Simulation summary

Q: What does r2SCAN give for Ta₂RuSi₂ (C2/m, #12)?
A: The length of lattice vector a is 9.804 Å, the unit-cell parameter b is 3.836 Å and the c lattice constant is 9.066 Å.

Q: What does r2SCAN give for an Al atom occupying a Sn lattice site in Sr₂CaSnTe₄ (P2/m, #10) (1 in 4)?
A: The length of lattice vector a is 8.003 Å, the unit-cell parameter b is 4.608 Å, the c lattice constant is 8.010 Å, the average of the 6 shortest interatomic distances from the doping site is 3.090 Å and the lattice volume change on a per-atom basis is -1.286 %.

Q: What does r2SCAN give for Ge substituting for Al in Ca2PdAl3 (R-3m) (1 in 12)?
A: The length of lattice vector a is 5.544 Å, the c lattice constant is 13.49 Å, the average of the 6 shortest interatomic distances from the doping site is 2.833 Å and the lattice volume change on a per-atom basis is -0.404 %.

Task: estimate the r2SCAN result for ScGaAlN₃ (P3m1, #156).
Answer: length of lattice vector a 3.027 Å and c lattice constant 7.346 Å

Q: What does r2SCAN give for a La atom occupying a Sr lattice site (site 2 of 2) in Sr₈AuAs₅ (I4̄, #82) (1 in 16)?
A: The length of lattice vector a is 9.484 Å, the c lattice constant is 9.479 Å, the average of the 10 shortest interatomic distances from the doping site is 3.419 Å and the lattice volume change on a per-atom basis is -0.351 %.

Task: estimate the r2SCAN result for a Ti atom occupying a Mg lattice site (site 2 of 2) in beta-MgMoO₄ (1 in 4).
Answer: length of lattice vector a 10.24 Å, unit-cell parameter b 9.246 Å, c lattice constant 7.073 Å, average of the 6 shortest interatomic distances from the doping site 2.025 Å and lattice volume change on a per-atom basis -0.343 %

Q: What does r2SCAN give for Zn substituting for Si in CsCl-type CoSi (Pm-3m) (1 in 16)?
A: The length of lattice vector a is 2.761 Å, the average of the 8 shortest interatomic distances from the doping site is 2.460 Å and the lattice volume change on a per-atom basis is -0.136 %.

Task: estimate the r2SCAN result for Ga substituting for Ni (site 2 of 5) in Fe4Co2PtNi9 (Pmmm) (5.56% Ga).
Answer: length of lattice vector a 3.591 Å, unit-cell parameter b 3.612 Å, c lattice constant 13.98 Å, average of the 12 shortest interatomic distances from the doping site 2.519 Å and lattice volume change on a per-atom basis 0.767 %